Simulation summary

compound & system & theory & length of the newly formed Ir-F bond in the product [Å] \\
\hline
Ir(111), with a quarter layer of O in fcc hollows (2×2) & etch step *Ir + *OH + HF(g) → *Ir-F + H2O(g) (HF turning OH into H2O; once the site has reacted with 1 HF), surface unit cell of 1.02 nm² & r2SCAN+rVV10 & 1.94 \\